formula  symmetry  case  functional  result
Rb2Li2ZnCdSe4  C222  -  r2SCAN+D3(BJ)-ATM  frequency of the lowest Γ-point optical mode (negative values denote imaginary frequencies) 56.99 cm⁻¹; average high-frequency dielectric constant 4.657; static refractive index n(0) averaged over directions 2.158
KRb3Pt2H4  P-4m2  -2.4% uniaxial strain along [100]  WC  energy relative to the unstrained structure 1.423 meV atom⁻¹; uniaxial tensile stress (negative in compression) -0.753 GPa